compound & symmetry & system & method & result \\
\hline
ordered BaPd$_2$P$_{0.5}$As$_{1.5}$ & P4mm, #99 & (110) in-plane biaxial strain of -1% & PET-OMat-S (machine-learned potential) & volume per atom 22.2 A^3/atom \\
CoAgYF$_6$ & P321, #150 & - & PBE+U & net magnetization 0.33 Bohr magnetons per atom \\